Task: estimate the PBEsol ΔSCF on r2SCAN geometries result for the Zr_{Si}–H_{i} pair in alpha-quartz SiO2 in P3221, trigonal (charge -1, atom: Zr with 1 H at 1.92 Å and 4 O at 1.96 to 2.00 Å, part of the defect) (remark: such values missed their lab check, which had only other elements).
Answer: core-level Zr 3d binding-energy shift (relative to Zr on Si's site at charge 0) -1.71 eV

Task: estimate the LAK result for MnP-type PdSi (r2SCAN structure, axes b < a < c).
Answer: mean Fermi velocity 8.48 ×10⁵ m/s

Q: What does r2SCAN+rVV10 give for the bcc Mo(110) / one sheet of graphene / bcc W(110) junction (listed from the bottom up, matched at 8:11:8 surface cells, strained by up to 2.3%, each crystal's close-packed rows turned from the last one's by 11° then 11°, taking the sheet's zigzag rows) (remark: the same calculation in r2SCAN missed its lab check; an idealized interface; a layer is distorted or partly rebuilt)?
A: The work of adhesion (between the lower Mo and the graphene) is 1.48 J/m² and the work of adhesion (between the graphene and the upper W) is 1.18 J/m².

Q: What does r2SCAN+rVV10 give for a free-standing (-111) film of 6 cation layers cut from monoclinic (P21/c) HfO2 (bare, doped with 1 La for Hf and 1 interstitial H per 44 Å² cell, dopants in the second cation layer) (remark: not checked against measurements)?
A: The solution energy (taking up hexagonal La2O3 and H2O and giving off monoclinic HfO2) is 0.894 eV per La and the change on doping in the vacuum-level step (face near the dopants minus far face) is 0.66 eV.